Computed values

SrAgZn2Si2 (P-3m1) by HSE06 → computed E_gap 0.00 eV
MgHgZnSe3 (P3m1), (11-20) in-plane biaxial strain of -1% by PBEsol (remark: without LO-TO splitting) → highest optical phonon frequency at Γ 294 1/cm
Mg3ZnGe2O8 (R-3m) by PET-OMAD-S (machine-learned potential) → C44 88.19 GPa, Hill-averaged Poisson ratio 0.271, speed of sound (longitudinal, polycrystalline) 7.824 km s⁻¹, S-wave velocity of the polycrystalline material 4.384 km s⁻¹, Θ_D (elastic) 670.8 K
Cs2Ag3H5 (C2/m) by HSE06 → computed E_gap 2.02 eV
CsRbZn2P2 (P-3m1) by r²SCAN → electron band mass 0.40 m₀
ordered AlP0.25As0.75 (R3m) by PET-OMAD-S (machine-learned potential) → heat of formation -0.46 eV per atom
Y3HfCu2 (P4/mmm) by PBEsol → computed E_gap 0.00 eV
Hf2PdAu (Fm-3m) by HSE12s (remark: without LO-TO splitting) → highest optical phonon frequency at Γ 123 1/cm
Pb2HfGeN4 (Cm), fixed Sn2HfGeN4 cell by HSE06 → computed E_gap 2.39 eV
Na2SrSnBr6 (R3) by rev-vdW-DF2 (remark: doubtful: it includes the strain energy of another functional's geometry) → heat of formation -1.73 eV per atom
Ba2Te2SeS (P1) by WC (remark: doubtful: it includes the strain energy of another functional's geometry) → mixing energy relative to Ba2Se3S and Ba2Te3S in the P1 structure 11.71 meV per atom
InLa2Zn3Al4 (P-4m2) by r²SCAN → cell volume per atom 20.8 Å^3/atom
CuAl2Si (P63/mmc) by SevenNet-l3i5 (machine-learned potential) (remark: doubtful: it relaxed to a cell whose proportions differ from the given one's by over 8%) → bulk modulus B_0 67 GPa
WMoS3Se (P3m1), uniaxial strain ∥ [0001]: +1.2% by rev-vdW-DF2 → cell volume per atom 18.8 Å^3/atom
CdSnSe2 (P4/mmm) by r²SCAN → cell volume per atom 25.0 Å^3/atom
Cs2PbCl3I (I4mm) by r²SCAN → mass density 3.950 g/cm^3, mean nearest-neighbor separation 3.118 Å, a-axis lattice constant 5.679 Å, unit-cell parameter c 18.41 Å, mean nearest-neighbour (NN) separation for chlorine 2.825 Å